Formula  System  Functional  Remark  Core-level Ta 4f7/2 binding energy (from the Fermi level, calibrated to one measured line) [eV]
bare cubic TaN(100), distorted  surface Ta atom (bonded to 5 N, and to O of the adsorbate; 0.1 Å below the adsorbate-free surface's top heavy atom; Ta-N 1.96 to 2.72 Å, Ta-adsorbate O 1.92 Å) beside reacted O3 (split into 3 × O (on Ta)), coverage 0.65 per nm²  PBEsol ΔSCF on r2SCAN+rVV10 geometries  its lab check passed, but had no case like this; the thin slab distorts; the surface is metastable, as it has a lower form; the slab is probably too thin, so it may be 0.4 eV off; its calibration, in a metal, may not carry over; other products may be lower  24.02